First-principles data

compound  space group  method  avg. Fermi velocity vF [10⁵ m/s]
AlNiRuTa  F-43m  r2SCAN+rVV10  3.439